{"compound": "Hf2Ge8TaMoF32", "space_group": "P-1", "method": "r2SCAN+rVV10", "ρ [g/cm3]": 4.74, "formation energy with respect to competing phases [meV/atom]": 50, "cohesive energy of the solid [eV atom⁻¹]": 4.83}
{"compound": "InGa2Te3", "space_group": "C2/m", "method": "r2SCAN+rVV10", "ρ [g/cm3]": 5.00, "formation energy with respect to competing phases [meV/atom]": 18, "cohesive energy of the solid [eV atom⁻¹]": 3.09}